| formula | theory | remark | result |
|---|---|---|---|
| amorphous (ZrO2)0.837(Ta2O5)0.163 | r2SCAN+rVV10 | a learned potential made the glass; this method failed its lab check; its conductivities tend to be low | Allen-Feldman thermal conductivity (100 K) 0.448 W/(m K); Allen-Feldman thermal conductivity (150 K) 0.634 W/(m K); Allen-Feldman thermal conductivity (200 K) 0.770 W/(m K); Allen-Feldman thermal conductivity (250 K) 0.866 W/(m K); Allen-Feldman thermal conductivity (400 K) 1.02 W/(m K); Allen-Feldman thermal conductivity (500 K) 1.07 W/(m K) |
| amorphous (TiO2)0.588(Al2O3)0.176(HfO2)0.235 | r2SCAN+rVV10 | a learned potential made the glass; this method failed its lab check; its conductivities tend to be low | Allen-Feldman thermal conductivity (600 K) 1.34 W/(m K) |
| amorphous (HfO2)0.48(BaO)0.4(TiO2)0.12 | r2SCAN+rVV10 | a learned potential made the glass; this method failed its lab check; its conductivities tend to be low | Allen-Feldman thermal conductivity (100 K) 0.320 W/(m K); Allen-Feldman thermal conductivity (150 K) 0.413 W/(m K); Allen-Feldman thermal conductivity (200 K) 0.482 W/(m K); Allen-Feldman thermal conductivity (250 K) 0.531 W/(m K); Allen-Feldman thermal conductivity (400 K) 0.609 W/(m K); Allen-Feldman thermal conductivity (500 K) 0.633 W/(m K) |
| amorphous N55Si40H5 at 2.577 g/cm³ | r2SCAN+rVV10 | a learned potential made the glass; the glass is under strong stress; this method failed its lab check; its conductivities tend to be low | Allen-Feldman thermal conductivity (100 K) 0.468 W/(m K); Allen-Feldman thermal conductivity (150 K) 0.755 W/(m K); Allen-Feldman thermal conductivity (200 K) 0.976 W/(m K); Allen-Feldman thermal conductivity (250 K) 1.14 W/(m K); Allen-Feldman thermal conductivity (400 K) 1.42 W/(m K); Allen-Feldman thermal conductivity (500 K) 1.51 W/(m K) |
| amorphous Si52Li23B16La9 oxide | r2SCAN+rVV10 | a learned potential made the glass; this method failed its lab check; its conductivities tend to be low | Allen-Feldman thermal conductivity (600 K) 0.922 W/(m K) |
| amorphous As20Sb20Se60 (at.%) | r2SCAN+rVV10 | a learned potential made the glass; this method failed its lab check; its conductivities tend to be low | Allen-Feldman thermal conductivity (100 K) 0.145 W/(m K); Allen-Feldman thermal conductivity (150 K) 0.154 W/(m K); Allen-Feldman thermal conductivity (200 K) 0.158 W/(m K); Allen-Feldman thermal conductivity (250 K) 0.159 W/(m K); Allen-Feldman thermal conductivity (400 K) 0.162 W/(m K); Allen-Feldman thermal conductivity (500 K) 0.162 W/(m K) |
| amorphous ZrO2–HfO2 (83 mol% ZrO2, 17 mol% HfO2) | r2SCAN+rVV10 | a learned potential made the glass; this method failed its lab check; its conductivities tend to be low | Allen-Feldman thermal conductivity (600 K) 1.13 W/(m K) |
| amorphous Ga26S74 | r2SCAN+rVV10 | a learned potential made the glass; this method failed its lab check; its conductivities tend to be low | Allen-Feldman thermal conductivity (600 K) 0.204 W/(m K) |
| amorphous Ge20Sb12Se68 | r2SCAN+rVV10 | a learned potential made the glass; this method failed its lab check; its conductivities tend to be low | Allen-Feldman thermal conductivity (100 K) 0.126 W/(m K); Allen-Feldman thermal conductivity (150 K) 0.134 W/(m K); Allen-Feldman thermal conductivity (200 K) 0.138 W/(m K); Allen-Feldman thermal conductivity (250 K) 0.140 W/(m K); Allen-Feldman thermal conductivity (400 K) 0.142 W/(m K); Allen-Feldman thermal conductivity (500 K) 0.142 W/(m K) |
| amorphous C56B44 at 2.977 g/cm³ | r2SCAN+rVV10 | a learned potential made the glass; the glass is under strong stress; this method failed its lab check; its conductivities tend to be low | Allen-Feldman thermal conductivity (100 K) 0.476 W/(m K); Allen-Feldman thermal conductivity (150 K) 0.918 W/(m K); Allen-Feldman thermal conductivity (200 K) 1.36 W/(m K); Allen-Feldman thermal conductivity (250 K) 1.74 W/(m K); Allen-Feldman thermal conductivity (400 K) 2.53 W/(m K); Allen-Feldman thermal conductivity (500 K) 2.83 W/(m K) |
| amorphous (SiO2)0.57(CaO)0.43 | r2SCAN+rVV10 | a learned potential made the glass; this method failed its lab check; its conductivities tend to be low | Allen-Feldman thermal conductivity (100 K) 0.450 W/(m K); Allen-Feldman thermal conductivity (150 K) 0.603 W/(m K); Allen-Feldman thermal conductivity (200 K) 0.701 W/(m K); Allen-Feldman thermal conductivity (250 K) 0.767 W/(m K); Allen-Feldman thermal conductivity (400 K) 0.880 W/(m K); Allen-Feldman thermal conductivity (500 K) 0.919 W/(m K) |
| amorphous (HfO2)0.846(La2O3)0.099(BaO)0.055 | r2SCAN+rVV10 | a learned potential made the glass; this method failed its lab check; its conductivities tend to be low | Allen-Feldman thermal conductivity (100 K) 0.388 W/(m K); Allen-Feldman thermal conductivity (150 K) 0.523 W/(m K); Allen-Feldman thermal conductivity (200 K) 0.623 W/(m K); Allen-Feldman thermal conductivity (250 K) 0.694 W/(m K); Allen-Feldman thermal conductivity (400 K) 0.806 W/(m K); Allen-Feldman thermal conductivity (500 K) 0.840 W/(m K) |
| amorphous Si0.72Y0.28O0.709N0.768 | r2SCAN+rVV10 | a learned potential made the glass; this method failed its lab check; its conductivities tend to be low | Allen-Feldman thermal conductivity (100 K) 0.397 W/(m K); Allen-Feldman thermal conductivity (150 K) 0.582 W/(m K); Allen-Feldman thermal conductivity (200 K) 0.718 W/(m K); Allen-Feldman thermal conductivity (250 K) 0.819 W/(m K); Allen-Feldman thermal conductivity (400 K) 0.998 W/(m K); Allen-Feldman thermal conductivity (500 K) 1.06 W/(m K) |
| amorphous (SiO2)0.773(Al2O3)0.166(B2O3)0.061 | r2SCAN+rVV10 | a learned potential made the glass; this method failed its lab check; its conductivities tend to be low | Allen-Feldman thermal conductivity (600 K) 1.09 W/(m K) |
| Zr-Hf-La-O-N glass (cation ratio Zr:Hf:La = 84:10:6, N/(N+O) = 0.08) | r2SCAN+rVV10 | a learned potential made the glass; this method failed its lab check; its conductivities tend to be low | Allen-Feldman thermal conductivity (100 K) 0.453 W/(m K); Allen-Feldman thermal conductivity (150 K) 0.644 W/(m K); Allen-Feldman thermal conductivity (200 K) 0.781 W/(m K); Allen-Feldman thermal conductivity (250 K) 0.877 W/(m K); Allen-Feldman thermal conductivity (400 K) 1.03 W/(m K); Allen-Feldman thermal conductivity (500 K) 1.07 W/(m K) |
| amorphous (ZnO)0.474(SnO2)0.37(Ga2O3)0.156 | r2SCAN+rVV10 | a learned potential made the glass; this method failed its lab check; its conductivities tend to be low | Allen-Feldman thermal conductivity (100 K) 0.439 W/(m K); Allen-Feldman thermal conductivity (150 K) 0.578 W/(m K); Allen-Feldman thermal conductivity (200 K) 0.672 W/(m K); Allen-Feldman thermal conductivity (250 K) 0.737 W/(m K); Allen-Feldman thermal conductivity (400 K) 0.839 W/(m K); Allen-Feldman thermal conductivity (500 K) 0.870 W/(m K) |
| amorphous (HfO2)0.734(Nb2O5)0.127(Y2O3)0.076(La2O3)0.063 | r2SCAN+rVV10 | a learned potential made the glass; this method failed its lab check; its conductivities tend to be low | Allen-Feldman thermal conductivity (600 K) 0.957 W/(m K) |
| amorphous (Al2O3)0.7(Nb2O5)0.24(La2O3)0.06 | r2SCAN+rVV10 | a learned potential made the glass; this method failed its lab check; its conductivities tend to be low | Allen-Feldman thermal conductivity (100 K) 0.440 W/(m K); Allen-Feldman thermal conductivity (150 K) 0.662 W/(m K); Allen-Feldman thermal conductivity (200 K) 0.830 W/(m K); Allen-Feldman thermal conductivity (250 K) 0.955 W/(m K); Allen-Feldman thermal conductivity (400 K) 1.17 W/(m K); Allen-Feldman thermal conductivity (500 K) 1.24 W/(m K) |
| amorphous Si81H19 (density 2.246 g/cm³) | r2SCAN+rVV10 | a learned potential made the glass; this method failed its lab check; its conductivities tend to be low | Allen-Feldman thermal conductivity (600 K) 0.669 W/(m K) |
| amorphous Ge35Sb14Te22Se29 (at.%) | r2SCAN+rVV10 | a learned potential made the glass; this method failed its lab check; its conductivities tend to be low | Allen-Feldman thermal conductivity (100 K) 0.160 W/(m K); Allen-Feldman thermal conductivity (150 K) 0.168 W/(m K); Allen-Feldman thermal conductivity (200 K) 0.172 W/(m K); Allen-Feldman thermal conductivity (250 K) 0.173 W/(m K); Allen-Feldman thermal conductivity (400 K) 0.175 W/(m K); Allen-Feldman thermal conductivity (500 K) 0.176 W/(m K) |
| amorphous Si0.69Al0.17Ca0.14O1.183N0.394 | r2SCAN+rVV10 | a learned potential made the glass; this method failed its lab check; its conductivities tend to be low | Allen-Feldman thermal conductivity (100 K) 0.429 W/(m K); Allen-Feldman thermal conductivity (150 K) 0.632 W/(m K); Allen-Feldman thermal conductivity (200 K) 0.778 W/(m K); Allen-Feldman thermal conductivity (250 K) 0.884 W/(m K); Allen-Feldman thermal conductivity (400 K) 1.07 W/(m K); Allen-Feldman thermal conductivity (500 K) 1.14 W/(m K) |
| amorphous Zn54Ge26W20 oxide | r2SCAN+rVV10 | a learned potential made the glass; this method failed its lab check; its conductivities tend to be low | Allen-Feldman thermal conductivity (600 K) 0.654 W/(m K) |
| amorphous (Bi2O3)0.5(La2O3)0.5 | r2SCAN+rVV10 | a learned potential made the glass; this method failed its lab check; its conductivities tend to be low | Allen-Feldman thermal conductivity (600 K) 0.603 W/(m K) |
| amorphous Ge10Se90 | r2SCAN+rVV10 | a learned potential made the glass; this method failed its lab check; its conductivities tend to be low | Allen-Feldman thermal conductivity (600 K) 0.131 W/(m K) |
| amorphous Sb40Se52Te8 | r2SCAN+rVV10 | a learned potential made the glass; this method failed its lab check; its conductivities tend to be low | Allen-Feldman thermal conductivity (100 K) 0.159 W/(m K); Allen-Feldman thermal conductivity (150 K) 0.171 W/(m K); Allen-Feldman thermal conductivity (200 K) 0.175 W/(m K); Allen-Feldman thermal conductivity (250 K) 0.177 W/(m K); Allen-Feldman thermal conductivity (400 K) 0.180 W/(m K); Allen-Feldman thermal conductivity (500 K) 0.181 W/(m K) |
| amorphous (HfO2)0.841(SiO2)0.133(Y2O3)0.026 | r2SCAN+rVV10 | a learned potential made the glass; this method failed its lab check; its conductivities tend to be low | Allen-Feldman thermal conductivity (600 K) 0.908 W/(m K) |
| amorphous Si0.56Zr0.23Sr0.16Mg0.05O0.648N0.761 | r2SCAN+rVV10 | a learned potential made the glass; this method failed its lab check; its conductivities tend to be low | Allen-Feldman thermal conductivity (100 K) 0.382 W/(m K); Allen-Feldman thermal conductivity (150 K) 0.538 W/(m K); Allen-Feldman thermal conductivity (200 K) 0.651 W/(m K); Allen-Feldman thermal conductivity (250 K) 0.735 W/(m K); Allen-Feldman thermal conductivity (400 K) 0.882 W/(m K); Allen-Feldman thermal conductivity (500 K) 0.934 W/(m K) |
| amorphous (SiO2)0.919(P2O5)0.081 | r2SCAN+rVV10 | a learned potential made the glass; the cells have voids; this method failed its lab check; its conductivities tend to be low | Allen-Feldman thermal conductivity (100 K) 0.444 W/(m K); Allen-Feldman thermal conductivity (150 K) 0.617 W/(m K); Allen-Feldman thermal conductivity (200 K) 0.739 W/(m K); Allen-Feldman thermal conductivity (250 K) 0.829 W/(m K); Allen-Feldman thermal conductivity (400 K) 0.990 W/(m K); Allen-Feldman thermal conductivity (500 K) 1.05 W/(m K) |
| an amorphous solid of 24.0% Y2O3, 21.0% Al2O3, 55.0% SiO2 by moles | r2SCAN+rVV10 | a learned potential made the glass; this method failed its lab check; its conductivities tend to be low | Allen-Feldman thermal conductivity (600 K) 0.930 W/(m K) |
| amorphous (HfO2)0.65(BaO)0.35 | r2SCAN+rVV10 | a learned potential made the glass; this method failed its lab check; its conductivities tend to be low | Allen-Feldman thermal conductivity (600 K) 0.688 W/(m K) |
| amorphous (Ta2O5)0.562(SiO2)0.438 | r2SCAN+rVV10 | a learned potential made the glass; this method failed its lab check; its conductivities tend to be low | Allen-Feldman thermal conductivity (100 K) 0.327 W/(m K); Allen-Feldman thermal conductivity (150 K) 0.431 W/(m K); Allen-Feldman thermal conductivity (200 K) 0.504 W/(m K); Allen-Feldman thermal conductivity (250 K) 0.560 W/(m K); Allen-Feldman thermal conductivity (400 K) 0.664 W/(m K); Allen-Feldman thermal conductivity (500 K) 0.702 W/(m K) |
| amorphous Si0.79Al0.21O0.74N0.77 | r2SCAN+rVV10 | a learned potential made the glass; this method failed its lab check; its conductivities tend to be low | Allen-Feldman thermal conductivity (100 K) 0.472 W/(m K); Allen-Feldman thermal conductivity (150 K) 0.741 W/(m K); Allen-Feldman thermal conductivity (200 K) 0.945 W/(m K); Allen-Feldman thermal conductivity (250 K) 1.10 W/(m K); Allen-Feldman thermal conductivity (400 K) 1.37 W/(m K); Allen-Feldman thermal conductivity (500 K) 1.46 W/(m K) |